PBE0 predicts that the C_Si-O_i associate in quartz (SiO2) (space group P3221) (remark: C_Si–O_i(-2) is lower with its parts further apart) has a binding energy (positive = bound) for (C_Si-O_i)⁻² from C_Si⁰ + O_i⁻² of 0.24 eV.
HSE06 predicts that the B_Si-Vac_Si associate in 4H-SiC (remark: B_Si–v_Si(-4) may not be converged; B_Si–v_Si can rearrange into a lower defect; v_Si(-4) may not be converged; v_Si can rearrange into a lower defect) has a binding energy (positive = bound) for Fermi energy at the conduction band edge of -0.88 eV.
HSE06 predicts that the N_O-Vac_O associate in monoclinic HfO2 (space group P21/c) (remark: the host may rearrange around N_O–v_O(+7); N_O–v_O(+7) may not be converged; the host may rearrange around N_O(+6); N_O(+6) may not be converged) has a binding energy (positive = bound) for Fermi level at the host's own trapped hole's level of -1.32 eV.
PBE0 predicts that the C_N-H_i associate in wurtzite AlN (remark: C_N–H_i(+4) may not be converged) has a binding energy (positive = bound) for (C_N-H_i)⁺⁴ from C_N⁺³ + H_i⁺¹ of 0.26 eV.
HSE06 gives Be on In's site next to Se on P's site in zinc-blende InP (space group F-43m) a binding energy (positive = bound) for (Be_In-Se_P)⁰ from Be_In⁻¹ + Se_P⁺¹ of 0.43 eV.
HSE06 predicts that the La_Zr-Ta_Zr associate in monoclinic ZrO2 (space group P21/c) has a binding energy (positive = bound) for (La_Zr-Ta_Zr)⁺¹ from La_Zr⁰ + Ta_Zr⁺¹ of 0.13 eV, a binding energy (positive = bound) for (La_Zr-Ta_Zr)⁰ from La_Zr⁻¹ + Ta_Zr⁺¹ of 0.29 eV and a binding energy (positive = bound) for (La_Zr-Ta_Zr)⁻¹ from La_Zr⁻¹ + Ta_Zr⁰ of 0.13 eV.
HSE06 predicts that the Zn_Ga-Li_i associate in wurtzite GaN (space group P63mc) has a binding energy (positive = bound) for Fermi energy at the valence band edge of 0.40 eV, a binding energy (positive = bound) for Fermi energy at mid-gap of 0.74 eV, a binding energy (positive = bound) for Fermi energy at the conduction band edge of 0.74 eV and a binding energy (positive = bound) for neutral pair from neutral constituents of 3.60 eV.
PBE0 predicts that the Zr_La-Vac_La associate in A-La2O3 (remark: a level of Zr_La(0) may be missing) has a binding energy (positive = bound) for (Zr_La-Vac_La)⁻³ from Zr_La⁰ + Vac_La⁻³ of 0.41 eV.
HSE06 gives the F_O-Hf_Al associate in sapphire (Al2O3) a binding energy (positive = bound) for Fermi energy at the valence band edge of -0.57 eV, a binding energy (positive = bound) for Fermi energy at mid-gap of -0.57 eV and a binding energy (positive = bound) for neutral pair from neutral constituents of 1.93 eV.
r2SCAN gives Mg on Hf's site next to W on Hf's site in HfZrO4 (space group Pc) (an ordered alloy) (remark: the host may rearrange around Mg_Hf–W_Hf(+2); the host may rearrange around Mg_Hf(0)) a binding energy (positive = bound) for (Mg_Hf-W_Hf)⁺² from Mg_Hf⁰ + W_Hf⁺² of 0.40 eV.
r2SCAN gives the Mg_Ga-Si_Ga associate in zinc-blende GaP (space group F-43m) a binding energy (positive = bound) for (Mg_Ga-Si_Ga)⁰ from Mg_Ga⁻¹ + Si_Ga⁺¹ of 0.38 eV.
PBE0 gives the C_O-Li_i associate in β-Ga2O3 (space group C2/m) (remark: C_O–Li_i(+5) may not be converged; the host may rearrange around C_O–Li_i(+5)) a binding energy (positive = bound) for (C_O-Li_i)⁺⁵ from C_O⁺⁴ + Li_i⁺¹ of -1.59 eV.
r2SCAN predicts that Hf on In's site next to a vacancy of In in bixbyite In2O3 (space group Ia-3) (remark: the host may rearrange around Hf_In–v_In(+1)) has a binding energy (positive = bound) for (Hf_In-Vac_In)⁺¹ from Hf_In⁺¹ + Vac_In⁰ of 0.52 eV.
HSE06 predicts that the Sn_In-Vac_In associate in CuAu-I ordered InGaAs2 (space group P-4m2) (ordered alloy structure) (remark: Sn_In–v_In can rearrange into a lower defect; v_In can rearrange into a lower defect) has a binding energy (positive = bound) for (Sn_In-Vac_In)⁰ from Sn_In⁺¹ + Vac_In⁻¹ of 0.35 eV, a binding energy (positive = bound) for (Sn_In-Vac_In)⁻¹ from Sn_In⁺¹ + Vac_In⁻² of 0.62 eV and a binding energy (positive = bound) for (Sn_In-Vac_In)⁻² from Sn_In⁺¹ + Vac_In⁻² + e⁻ of 0.80 eV.
r2SCAN predicts that the Ga_Si-Co_i associate in Si-I has a binding energy (positive = bound) for (Ga_Si-Co_i)⁰ from Ga_Si⁻¹ + Co_i⁺¹ of 0.56 eV.
r2SCAN gives Zn on Sn's site next to Zn on Sn's site in rutile SnO2 (space group P42/mnm) a binding energy (positive = bound) for (Zn_Sn-Zn_Sn)⁻³ from Zn_Sn⁻² + Zn_Sn⁻¹ of -0.25 eV.